With DD-RSH-CAM, we obtain for a fluorine atom occupying a selenium lattice site in gamma-InSe (at the 3a Wyckoff position with 3 In nearest neighbours, average distance 2.65 Å) a distance from the F atom to its nearest neighbour, In (charge +1) of 2.34 Å, a displacement of the F atom from the lattice site (charge +1) of 0.92 Å, a distance from the F atom to its nearest neighbour, In (charge -1) of 2.04 Å and a displacement of the F atom from the lattice site (charge -1) of 1.00 Å.